DFT results

Within r2SCAN+rVV10//rev-vdW-DF2, the reaction Mo(CH2CHCH2)Cp(CO)2* → Mo(CH2CHCH2)Cp(CO)* + CO* on Mo(110) precovered with 11.4 H per nm² (cell cross-section 1.75 nm^2) (remark: the same calculation in rev-vdW-DF2 missed its lab check on clean surfaces' barriers; the barrier may be far too high, as the top wasn't joined to the reactant; no saddle, as the path falls straight to the products) is found to have an energy of the proposed path's top relative to the gas-phase reactant of -3.25 eV.
Within RPBE//rev-vdW-DF2, the reaction Al(Me-amd)I2* → Al(Me-amd)I* + I* on Al-terminated NiAl(100) (Me-amd: N,N'-dimethylacetamidinate) (remark: close to its periodic image, so may depend on the cell's size; no saddle was found on the path) is found to have an energy of the proposed path's top relative to the gas-phase reactant of -1.26 eV.